DFT results

compound; symmetry; functional; result
FeNi14Pd; Amm2; r2SCAN; "resistivity times mean free path along worst axis 8.95 ×10⁻¹⁶ Ω m²; spin polarisation of current 71 %"
Tl3NpF8 (thallium neptunium fluoride); Pm-3m; r2SCAN; distance to the next valence band of its spin 0.00 eV
AuSnSe2; R-3m; r2SCAN; theoretical band gap 0.00 eV
C13H13NO2; P21; r2SCAN+rVV10; elastic constant (C46) 1.2 GPa